First-principles data

bcc W(100) on cubic BaMoO₃(100) | r²SCAN+rVV10 | separation work 3.71 J m-2 | minimum atom–atom distance between film and substrate 2.06 angstrom | contact potential difference 1.21 eV
rhombohedral InGaZnO₄(112̄0) on orthorhombic InS(010) | r²SCAN+rVV10 | separation work 1.51 J m-2 | minimum atom–atom distance between film and substrate 2.19 angstrom | interface dipole -2.08 eV
orthorhombic Zr₃AlN(021) on β-Mg₂V₂O₇(001) | r²SCAN+rVV10 (remark: this method failed a lab check: work of separation) | separation work 2.61 J m-2
bcc Mo(110) on orthorhombic BaSiO₃(001) | r²SCAN+rVV10 (remark: this method failed a lab check: work of separation) | separation work 0.854 J m-2
baddeleyite-type HfO₂(1̄11) covered by Ru(0001) | r²SCAN+rVV10 (remark: this method failed a lab check: a work of adhesion's change between two substrates) | ideal work of separation (W_sep) 1.54 J m-2 | work of adhesion (capped at twice the metal surface energy) 1.54 J m-2 | wetting angle 122 degrees
Cmcm ZrSi2(021) on P63/mmc PtSn(10-10) | r²SCAN+rVV10 | separation work 1.76 J m-2 | minimum atom–atom distance between film and substrate 2.36 angstrom | contact potential difference 0.341 eV
Fd-3m Si(100) on Pm-3m SrTiO3(100) | r²SCAN+rVV10 | separation work 2.19 J m-2 | minimum atom–atom distance between film and substrate 1.77 angstrom | interface dipole 1.00 eV
Pm-3m NiAl(110) on I4/mmm Bi2O2Se(103) | r²SCAN+rVV10 (remark: this method failed a lab check: work of separation) | separation work 1.17 J m-2
I-42d CuGaTe2(110) on P-3m1 CaMg2Sb2(10-11) | r²SCAN+rVV10 | separation work 0.353 J m-2 | minimum atom–atom distance between film and substrate 2.68 angstrom | interface dipole 1.01 eV
B2 TbMg(100) on orthorhombic GeSe(001), coincidence cell 4 | r²SCAN+rVV10 (remark: this method failed a lab check: work of separation) | separation work 3.19 J m-2
Fm-3m RbBr(100) on Fm-3m PbSe(100) | r²SCAN+rVV10 | separation work 0.263 J m-2 | minimum atom–atom distance between film and substrate 3.24 angstrom | interface dipole -0.542 eV
tetragonal GeO₂(100) on tetragonal HgCdTe₂(100) [zincblende (110)] | r²SCAN+rVV10 | separation work 0.329 J m-2 | minimum atom–atom distance between film and substrate 2.50 angstrom | interface dipole 0.685 eV